First-principles data

crystal; system; functional; remark; in-plane polar displacement of cations relative to anions at the film centre (magnitude) [Å]; abs. OOP polar displacement, cations vs. anions, film center [Å]
free-standing rutile (P42/mnm) TiO2(100) slab with 6 cation layers; 2×2 surface cell, 54 Å², top and bottom faces each with 1 substitutions of 2 Cl for one O; r²SCAN+rVV10; not checked against measurements; 0.052; 0.001